First-principles data

## Hf3ZrN2 [C2/m], face: (1 0 0), rich: N
r²SCAN results
surface energy of the most stable (100) termination in the N-rich limit: 2.31 J m-2